Task: estimate the r2SCAN result for Ge-substituted Pca2₁ Hf0.75Zr0.25O2, 6.25% of cation sites (cell and ions relaxed to zero stress, single Hf23Zr7Ge2O64 SQS cell).
Answer: mean static permittivity (at fixed strain) 24.5, static permittivity along the long axis a (at fixed strain) 19.4, static permittivity along b (at fixed strain) 27.5 and static permittivity along the polar axis c (at fixed strain) 26.5

Task: estimate the r2SCAN result for tetragonal (P42/nmc) Hf0.5Zr0.5O2 with Mg on 6.25% of the cation sites and compensating vacancies on 3.12% of the O sites (clamped to the polar phase's (111) plane at -2% biaxial strain, in its own lowest orientation, one quasi-random Hf15Zr15Mg2O62 cell) (remark: the same calculation in r2SCAN+rVV10 missed its lab check; the tetragonal cell is distorted, and is tetragonal only on average).
Answer: mean static permittivity (at fixed strain) 30.9, static permittivity normal to the film (at fixed strain, with its fourfold axis at about 55° to the film's normal) 29.1, lowest principal static permittivity (at fixed strain) 20.1, middle principal static permittivity (at fixed strain) 31.0 and highest principal static permittivity (at fixed strain) 41.6

Q: What does LDA give for Hf0.5Zr0.5O2:(Ca,W) in the polar Pca2₁ phase, on 3.12% and 3.12% of cation sites respectively (cell and ions relaxed to zero stress, single Hf15Zr15CaWO64 SQS cell)?
A: The mean static permittivity (at fixed strain) is 23.3, the static permittivity along the long axis a (at fixed strain) is 20.7, the static permittivity along b (at fixed strain) is 25.5 and the static permittivity along the polar axis c (at fixed strain) is 23.8.

Q: What does r2SCAN+rVV10 give for tetragonal Hf0.5Zr0.5O2:Si,Ce (P42/nmc, 3.12% Si and 3.12% Ce relative to all cations) (cell and ions relaxed to zero stress, single Hf15Zr15SiCeO64 SQS cell) (remark: this method missed its lab check; the tetragonal cell is distorted, and is tetragonal only on average)?
A: The mean static permittivity (at fixed strain) is 38.8, the lowest principal static permittivity (at fixed strain) is 19.7, the middle principal static permittivity (at fixed strain) is 42.0 and the highest principal static permittivity (at fixed strain) is 54.9.